DFT results

| Formula | Space group | System | Theory | Remark | Result |
|---|---|---|---|---|---|
| non-crystalline In–Ga–Zn oxide with [In]:[Ga]:[Zn] = 1:2:1 | - | O atom (bonded to 3 Ga; 3.50 Å from the defect) at interstitial H (charge +1; as a hydroxyl; nearest metals Ga at 2.4 Å, Ga at 2.8 Å, Ga at 2.8 Å, Zn at 2.8 Å and Ga at 2.9 Å) | HSE06 on r2SCAN geometries | such values missed their lab check; a learned potential made the glass; includes a lasting rearrangement of the glass | nuclear quadrupole coupling constant C_Q of ¹⁷O 4.87 MHz |
| InP (F-43m) with Pb on 3.12% of the In sites (6.1×10²⁰ cm⁻³) | - | periodic array of neutral dopants, at the undoped r2SCAN+rVV10 lattice, no spin-orbit coupling | LAK on r2SCAN geometries | not checked against measurements; its carriers are neither clearly free nor bound; the conduction band edge is ill-defined | doping-induced energy shift of the lowest sublevel of the split minority-spin conduction band minimum -0.339 eV; share of the minority-spin CBM spectral weight carried by the lowest split level 45 %; doping-induced energy shift of the second-lowest CBM sublevel, minority spin 0.168 eV; minority-spin spectral weight of the second-lowest CBM sublevel 52 % |
| carbon (C) | Fd-3m | silver on a lattice site, charge -1, spin 1, about C3v symmetry, nucleus: C with 4 C at 1.54 to 1.56 Å, 2.97 Å from the atom with the most spin, mean of 3 alike | HSE06 | - | smallest-magnitude principal component of the carbon-13 HFC tensor 3.79 MHz; principal ¹³C hyperfine coupling constant of intermediate magnitude 5.21 MHz; A(¹³C) principal value (largest in magnitude) 5.48 MHz; core-polarization correction to the ¹³C Fermi-contact hyperfine coupling -0.95 MHz |
| the product complex of the gas-phase protolysis YCp3 + HCOOH → Y(HCOO)Cp2 + CpH | - | singlet | r2SCAN-D4//ωB97X-D3(BJ) | not checked against measurements | relative enthalpy ΔH at 298 K (isolated reactants taken as zero) -117.4 kJ/mol |
| the reaction IrO(chd)* → Ir(chd)* + O* on Ir(100) | - | chd: 1,3-cyclohexadiene | optB88-vdW//rev-vdW-DF2 | this method puts whole depositions too far uphill | reaction energy relative to isolated adsorbed species, without coadsorbate interactions -0.23 eV |
| amorphous In-Zn mixed oxide with a molar In-to-Zn ratio of 2:1 | - | O atom (bonded to 3 In and 1 Zn; 3.96 Å from the defect) at interstitial H (charge -1; as H on metal; nearest metals In at 1.9 Å, In at 1.9 Å, In at 2.5 Å, In at 3.1 Å and In at 3.4 Å) | r2SCAN | not checked against measurements; a learned potential made the glass; the structure isn't a minimum in HSE06; usually not the lowest form at this charge; includes a lasting rearrangement of the glass; without the cell's charged background, about 0.2 eV higher per unit of positive charge; with the core hole its sign may differ | O 1s binding energy shift in the initial-state approximation, relative to the O mean in the pristine film -0.12 eV; initial-state contribution to the O 1s binding energy shift, referenced to the same atom with no defect present 0.05 eV |
| the aqueous cleavage of the Si-Si bond of Si(SiH3)3-SiH3 (a cluster model of silicon) by OH⁻ | - | 3 further explicit waters, etchant at 1 mol/L, associative path | LC-ωPBE-D3(BJ)/SMD//B3LYP-D4 | this method missed its lab check | Gibbs free energy of the reactant complex relative to the separated reactants at 25 °C 36.6 kJ/mol; ΔG‡(TS1) vs. separated reactants (Si–O formation, 25 °C) 62.2 kJ/mol; G(first intermediate, adduct) − G(separated reactants) at 25 °C 59.4 kJ/mol; ΔG of the second intermediate vs. separated reactants (bond broken, new group bound to the center, 25 °C) 60.0 kJ/mol; free energy of the H-transfer transition state TS3 relative to the isolated reactants at 25 °C 77.0 kJ/mol; relative Gibbs energy of the post-reaction complex (25 °C, separated reactants as zero) -37.8 kJ/mol |
| SiO₂ on (11-20)-oriented SiC (4H polytype) | - | C atom (bonded to 3 Si at 1.77 to 1.79 Å; 2.2 Å from the defect's centre; 0.7 Å into the 4H-SiC from the interface) at a Si vacancy with added 2 H (charge -2; 2.2 Å into the 4H-SiC from the interface) in a stack | r2SCAN ΔSCF on HSE06 geometries | atoms' shifts narrowly missed their lab check; one small model of the interface | ΔBE(C 1s) vs. the interior average of defect-free 4H-SiC -2.61 eV |
| baddeleyite-type hafnium(IV) oxide | - | lutetium atom occupying a hafnium lattice site adjacent to a niobium atom occupying a hafnium lattice site, charge +1, spin 1/2, about C1 symmetry, nucleus: Lu with 7 O at 2.15 to 2.33 Å, part of the defect, 2.33 Å from the atom with the most spin | DD-PBE0 on HSE06 geometries | - | atomic spin population (Voronoi partitioning) -0.002 electrons |
| gas-phase proton-transfer reaction Ta(CH₃)Cl₂I₂ + HI → TaCl₂I₃ + CH₄ | - | - | transition-state theory with Eckart tunneling on PW6B95-D3(BJ)//ωB97X-D3(BJ) | the same calculation in ωB97M-V missed its lab check on rates | base-10 logarithm of the limiting high-pressure rate constant k∞ in cm³ molecule⁻¹ s⁻¹ at 100 °C -18.7; base-10 logarithm of the limiting high-pressure rate constant k∞ in cm³ molecule⁻¹ s⁻¹ at 200 °C -17.9; base-10 logarithm of the limiting high-pressure rate constant k∞ in cm³ molecule⁻¹ s⁻¹ at 300 °C -17.3; base-10 logarithm of the limiting high-pressure rate constant k∞ in cm³ molecule⁻¹ s⁻¹ at 400 °C -16.8 |
| bare AlAs(110) | - | neutral N atom on As's site, 1.36 nm² surface cell | r2SCAN+rVV10 | this method missed its lab check | E_seg (layer 6 → top layer), negative if favorable -0.51 eV; E_seg (layer 6 → layer 2), negative if favorable -0.37 eV; segregation energy from the sixth atomic layer to the third atomic layer, negative if favourable 0.10 eV; E_seg(6→4), negative = favourable -0.04 eV |
| germanium-I | - | nitrogen on a lattice site adjacent to tin on a lattice site, overall spin moment 1 μB when the defect charge is 0, 0 μB when it is -1 | DD-r2SCAN + one-dimensional multiphonon theory with HSE06 coupling | the carrier changes its orbital on the way; one vibration describes it poorly; from an extrapolated curve; such values missed their lab check badly, and real capture can be far faster | direct multiphonon-emission cross section for valence-band hole capture at room temperature, q = -1 4.7e-14 cm² |
| periodic bulk crystal of ZnF₂ | P42/mnm | etch reaction ZnF2(s) + 2 Htfac(g) → Zn(tfac)2(g) + 2 HF(g) (tfac = trifluoroacetylacetonate) | HSE06-D3(BJ)//r2SCAN+rVV10 | only r2SCAN+rVV10 has a lab check's verdict | overall energy of reaction per atom etched 1.41 eV |
| columbium (Nb) | Im-3m | solute Li atoms | r2SCAN | this method missed its lab check; this route is in doubt | activation energy for interstitial diffusion at equilibrium, referenced to the most stable site 1.95 eV |
| clean RuAl(110) | - | ordered monolayer of the sulfonic acid C18H38O3S (R-SO3H → RSO3* + ½ H2, R = octadecyl), coverage 3.99 molecules nm⁻², 1 per surface cell | r2SCAN+rVV10 on rev-vdW-DF2 geometries | not checked against measurements; r2SCAN+rVV10's magnetism here may be an artefact | per-molecule reaction energy ΔEr (from the uncoated surface and gaseous reactant, ΔEr < 0 favorable) -3.22 eV; substrate workfunction (WF) before SAM deposition 4.81 eV |
| wurtzite zinc monoxide | - | rhodium atom occupying a zinc lattice site, 1×10^20 uncharged defects per cm³, each with 3 unpaired electrons, mean over directions | PBEsol (partly with r2SCAN force constants) + T-matrix and Boltzmann transport | the same calculation in r2SCAN missed its lab check; leaves out scattering by the defect's spin or reorientation | decrease in the lattice contribution to the thermal conductivity at room temperature 39 %; excess thermal resistivity at room temperature 14 m K/kW |